DFT results

DFT (r2SCAN) run on SmCoAsO [P4/nmm] finished: elastic constant (C11) = 220 GPa, elastic constant (C12) = 64.1 GPa, elastic constant (C13) = 74.6 GPa, elastic constant (C33) = 128 GPa, elastic constant (C44) = 49.7 GPa, elastic constant (C66) = 71.9 GPa
r2SCAN+rVV10 run on Bi2PdF8 [C2/m] finished: elastic constant (C46) = -6.4 GPa